DFT results

Nb3B2 in P4/mbm, no. 127, substitutional Cu impurity at the Nb site (Cu_Nb) (12-fold site), 1 of 18 replaced by r2SCAN meta-GGA -> DOS within ~0.4 eV of EF 0.325 states/eV per atom
Ti3Ta3Ge4 in C2, no. 5, substitutional As impurity at the Ge site (As_Ge) (site 2 of 3), 1 of 12 replaced by BLYP -> DOS within ~0.4 eV of EF 0.413 states/eV per atom
InGa5N5As in Cm, no. 8, substitutional Si impurity at the Ga site (Si_Ga) (site 2 of 5), 1 of 15 replaced by DFT (PBEsol) -> DOS within ~0.4 eV of EF 0.087 states/eV per atom
Pd3S in Cmcm, Sb substituting for Pd (10-fold site), 2.08% Sb by DFT-LDA (remark: doubtful: the average over energy may be far from the value at the Fermi level itself, and can even change the other way) -> DOS within ~0.4 eV of EF 0.563 states/eV per atom
Y3Cu2Ga9 in C2/m, no. 12 by DFT (PBEsol) -> DOS within ~0.4 eV of EF 0.332 states/eV per atom
PdCr2Te4 in I41/amd, no. 141, substitutional Ni impurity at the Cr site (Ni_Cr), 1 of 8 replaced by DFT (PBEsol) -> DOS within ~0.4 eV of EF 0.494 states/eV per atom, electron spin polarization in an energy window around EF 15.56 %, net magnetic moment of the simulation cell (spin only) 18.38 Bohr magnetons, maximum site-projected spin moment 2.916 Bohr magnetons
ScRh2CoC in P4/mmm, no. 123 by vdW-DF3-opt2 -> DOS within ~0.4 eV of EF 0.410 states/eV per atom
Pd4In3 in R-3, Pb substituting for In, 1 in 12 by HSE06 hybrid DFT -> DOS within ~0.4 eV of EF 0.268 states/eV per atom
ZrNbMoN3 in P-3m1, no. 164, substitutional Ti impurity at the Mo site (Ti_Mo), 1 of 8 replaced by DFT (PBEsol) -> DOS within ~0.4 eV of EF 0.381 states/eV per atom
IrIn3 in Cmcm, no. 63, neutral vacant In site (Va_In) (3-fold site), supercell of 24 atoms by HSE06 hybrid DFT -> DOS within ~0.4 eV of EF 0.349 states/eV per atom
BaNb4O6 in P4/mmm, no. 123 by r²SCAN+SOC -> DOS within ~0.4 eV of EF 0.232 states/eV per atom
Nb5Ru3 in P4/mmm, neutral Ru vacancy (site 2 of 2), 32-atom cell by DFT (PBEsol) -> DOS within ~0.4 eV of EF 1.017 states/eV per atom
alpha-Sr2VO4 in I4/mmm, no. 139, substitutional Ta impurity at the vanadium site (Ta_V), 1 of 5 replaced by r2SCAN meta-GGA (remark: doubtful: the average over energy may be far from the value at the Fermi level itself, and can even change the other way) -> DOS within ~0.4 eV of EF 0.146 states/eV per atom
Ta4V3 in P6/mmm by HSE06 hybrid DFT -> DOS within ~0.4 eV of EF 0.699 states/eV per atom
D022 VAl3 in I4/mmm, Re substituting for V, 1 in 9 by HISS -> DOS within ~0.4 eV of EF 0.150 states/eV per atom
Hf3Rh4Ni in P4/mmm by r²SCAN-L -> DOS within ~0.4 eV of EF 0.652 states/eV per atom
PtCu2Al2 in P3m1, no. 156, neutral Cu antisite on the Al site (Cu_Al) (9-fold site), supercell of 30 atoms by r²SCAN+SOC -> DOS within ~0.4 eV of EF 0.339 states/eV per atom
TiTaNb in P3m1, no. 156, neutral vacant Ta site (Va_Ta), supercell of 27 atoms by BEEF-vdW -> DOS within ~0.4 eV of EF 1.468 states/eV per atom
CsCl-type VRu, substitutional Fe impurity at the vanadium site (Fe_V), 12.5% Fe substitution by BEEF-vdW -> DOS within ~0.4 eV of EF 1.438 states/eV per atom, electron spin polarization in an energy window around EF -7.27 %, net magnetic moment of the simulation cell (spin only) 4.229 Bohr magnetons, maximum site-projected spin moment 2.985 Bohr magnetons
Cu3ZnF8 in Cm, no. 8, substitutional Sb impurity at the Cu site (Sb_Cu) (site 2 of 3), 1 of 9 replaced by LDA+U -> DOS within ~0.4 eV of EF 0.151 states/eV per atom, electron spin polarization in an energy window around EF -100 %, net magnetic moment of the simulation cell (spin only) 6.998 Bohr magnetons, maximum site-projected spin moment 0.730 Bohr magnetons
Y5Si3 in P63/mcm, Pd substituting for Y (15-fold site), 1 in 20 by BEEF-vdW -> DOS within ~0.4 eV of EF 0.660 states/eV per atom
Ag2Sb2Se5S in Cm by DFT (PBEsol) -> DOS within ~0.4 eV of EF 0.422 states/eV per atom, formation energy referenced to the C2/m phases of AgSbSe3 and AgSbS3 1.605 meV/atom
VWSn in I4/mmm, Ta substituting for V, 1 in 10 by r²SCAN+D3(BJ)-ATM -> DOS within ~0.4 eV of EF 0.752 states/eV per atom
ZrMoCN in P3, no. 143, substitutional Sn impurity at the Zr site (Sn_Zr) (3-fold site), 1 of 9 replaced by AM05 -> DOS within ~0.4 eV of EF 0.411 states/eV per atom